Task: estimate the WC result for Br_S (4-fold site) in a sheet of CaBiS₂F (25% Br substitution) (remark: doubtful).
Answer: work function 5.8 eV